First-principles data

| Compound | Case | Theory | Remark | Result |
|---|---|---|---|---|
| cleavage of the Si–Br bond in the Si(SiH3)3–Br cluster model of halogen-etched silicon by OH⁻ in aqueous solution | no further explicit solvent waters, etchant at 1 M, direct pathway, no adduct | r²SCAN-D4/SMD//B3LYP-D4 | this method missed its lab check; rough, as its top isn't a saddle; with so few waters the barrier may be far off | ΔG‡ at 25 °C (maximum rise in G from the reactants or any prior minimum) 17.3 kJ mol⁻¹; log10 of the pseudo-first-order Eyring rate constant per bond in s⁻¹ at 25 °C and 1 mol/L etchant 9.8 |
| the aqueous cleavage of the Si-N bond of Si(NH2)3-NH2 (a cluster model of silicon nitride) by H3PO4 | 1 further explicit water, etchant at 1 mol/L, associative path | PBE0-D3(BJ)/SMD//B3LYP-D4 | this method missed its lab check; ωB97M-V's Si-N barriers are far below those from measured etch rates | ΔG‡ at 25 °C (maximum rise in G from the reactants or any prior minimum) 43.6 kJ mol⁻¹; log10 of the pseudo-first-order Eyring rate constant per bond in s⁻¹ at 25 °C and 1 mol/L etchant 5.2 |
| aqueous-phase Si–O bond cleavage of Si(NH2)3–OSiH3 (silicon oxynitride cluster) by HF alongside H3PO4 | 3 extra explicit H2O, [preassociated etchant] = 1 M, associative mechanism | r²SCAN-D4/SMD//B3LYP-D4 | this method missed its lab check; probably overstates the barrier, as another protonated group would leave first; a deeper minimum may come first, from which it would be higher | ΔG‡ at 25 °C (maximum rise in G from the reactants or any prior minimum) 96.5 kJ mol⁻¹; common logarithm of the transition-state theory (TST) rate per bond per second with 1 molar pre-associated etchant at 25 °C -4.1 |
| hydrolysis of the Si–N linkage of the SiF2-NH moiety in a ring-shaped silicon nitride model cluster, SiF2NH(SiH2NH), in water with H3O⁺ acting as the acid | with 3 extra explicit water molecules and 1 M etchant, via an associative route other than the lowest route identified | ωB97M-V/SMD//B3LYP-D4 | this method missed its lab check; the vibrations don't confirm a saddle; ωB97M-V's Si-N barriers are far below those from measured etch rates | ΔG‡ at 25 °C (maximum rise in G from the reactants or any prior minimum) 40.4 kJ mol⁻¹ |
| Si-O scission of Si(CH2OH)(OH)2-OSiH3 by HF2⁻ in water, modelling a low-k film or a silane-derived monolayer | 1 M etchant, 3 more waters treated explicitly, associative channel | ωB97M-V/SMD//B3LYP-D4 | this method missed its lab check | ΔG‡ at 25 °C (maximum rise in G from the reactants or any prior minimum) 41.1 kJ mol⁻¹; log10 of the pseudo-first-order Eyring rate constant per bond in s⁻¹ at 25 °C and 1 mol/L etchant 5.6; decimal logarithm of the second-order Eyring rate coefficient per bond in dm³ mol⁻¹ s⁻¹ at 25 °C and infinite dilution 5.6 |
| aqueous oxidation of the Si-Si bond of SiH(OSiH3)(SiH3)-SiH3 (a cluster model of silicon's native oxide) by ClO⁻ | 3 further explicit waters, etchant at 1 mol/L, a second alternative to the lowest path found, multistep oxidation | PBE0-D3(BJ)/SMD//B3LYP-D4 | this method missed its lab check; only the oxidant's O transfer was searched, and its Cl transfer may be much faster | ΔG‡ at 25 °C (maximum rise in G from the reactants or any prior minimum) 47.7 kJ mol⁻¹ |
| ClO⁻ oxidation of the silicon–hydrogen bond of SiH3-H in aqueous medium | etchant conc. 1 M, 3 added explicit waters, alternate to the lowest path located, single-step oxidation mechanism | DLPNO-CCSD(T)/CBS//B3LYP-D4 plus ωB97M-V/SMD solvation | this method missed its lab check; only the oxidant's O transfer was searched, and its Cl transfer may be much faster | ΔG‡ at 25 °C (maximum rise in G from the reactants or any prior minimum) 89.8 kJ mol⁻¹ |
| Ge-H bond oxidation by H2O2 with HCl in aqueous solution, Ge(GeH3)3-H cluster model of germanium | 3 extra explicit H2O, preassociated etchant at 1 mol/L, concerted oxidation | PBE0-D3(BJ)/SMD//B3LYP-D4 | this method missed its lab check; ωB97M-V's barriers for Ge and SiGe are far above those from measured etch rates | ΔG‡ at 25 °C (maximum rise in G from the reactants or any prior minimum) 102.5 kJ mol⁻¹; common logarithm of the transition-state theory (TST) rate per bond per second with 1 molar pre-associated etchant at 25 °C -5.2 |
| wet chemical oxidation of the Si-Si bond of Si(SiH3)2F-SiH3 (Si cluster model) with aqueous H2SO5 | 3 additional explicit waters, 1 M preassociated etchant, alternative (not the lowest) path, one-step oxidation | r²SCAN-D4/SMD//B3LYP-D4 | this method missed its lab check | ΔG‡ at 25 °C (maximum rise in G from the reactants or any prior minimum) 66.8 kJ mol⁻¹ |
| aqueous Zr(OH)2F-OZr(OH)3 + HF reaction (Zr–O cleavage, ZrO2 cluster model) | with 3 extra explicit water molecules and 1 M etchant, route where the new group first attaches to the metal | LC-ωPBE-D3(BJ)/SMD//B3LYP-D4 | this method missed its lab check; the metal has fewer neighbors than in many solids, so may react far more easily than its film; the metal may hold too few waters; ωB97M-V's barriers on metals are below measured ones; forms with a further bridge, which can be much lower, were left out | ΔG‡ at 25 °C (maximum rise in G from the reactants or any prior minimum) 50.9 kJ mol⁻¹; log10 of the pseudo-first-order Eyring rate constant per bond in s⁻¹ at 25 °C and 1 mol/L etchant 3.9 |
| the aqueous oxidation of the Si-Si bond of SiH(OH)2-SiH3 (a cluster model of silicon) by H2O2 with F⁻ | 3 further explicit waters, etchant at 1 mol/L, its parts already together, multistep oxidation | r²SCAN-D4/SMD//B3LYP-D4 | this method missed its lab check | ΔG‡ at 25 °C (maximum rise in G from the reactants or any prior minimum) 53.6 kJ mol⁻¹; common logarithm of the transition-state theory (TST) rate per bond per second with 1 molar pre-associated etchant at 25 °C 3.4 |
| the aqueous cleavage of the Ta-O bond of TaO(OH)2-OTaO(OH)2 (a cluster model of Ta2O5) by water (helped by NH3) | 3 further explicit waters, etchant at 1 mol/L, hydrolysis | PBE0-D3(BJ)/SMD//B3LYP-D4 | this method missed its lab check; rough, as its top isn't a saddle; the metal has fewer neighbors than in many solids, so may react far more easily than its film; the metal may hold too few waters; ωB97M-V's barriers on metals are below measured ones; forms with a further bridge, which can be much lower, were left out | ΔG‡ at 25 °C (maximum rise in G from the reactants or any prior minimum) 59.4 kJ mol⁻¹; log10 of the pseudo-first-order Eyring rate constant per bond in s⁻¹ at 25 °C and 1 mol/L etchant 2.4 |